mBEEF run on full-Heusler TaFe2Al (space group Fm-3m), +2.4% biaxial strain in the (110) plane finished: mean atomic volume = 12.8 Å³/atom
r²SCAN run on BaInSb (space group P3m1, no. 156) finished: mean atomic volume = 36.6 Å³/atom